Calculated properties

BaCr2H6 (Cmmm) / DFT (r2SCAN) / formation energy from the elements: -0.28 eV per atom